cubic diamond (carbon), +0.75% (111) biaxial strain by PBE (remark: without LO-TO splitting) → highest phonon wavenumber at q = 0 (without LO–TO splitting) 1288 1/cm; vs expt.: unstrained C (diamond, Fd-3m): highest zone-centre phonon 1332 cm⁻¹ (single crystal, Raman)